{"compound": "TaVCo2Sb2", "space_group": "I-42d", "method": "PBE", "formation energy [eV per atom]": -0.19}
{"compound": "rubidium platinum antimonide (Rb₇Pt₆Sb₄)", "space_group": "#166", "method": "r2SCAN", "formation energy [eV per atom]": -0.43}